First-principles data

With r²SCAN+D3(BJ), we obtain for Hf2SnS3Se3 (space group P3m1, No. 156) (-1.5% biaxial strain in the (0001) plane) a volume of 23.4 Å³/atom.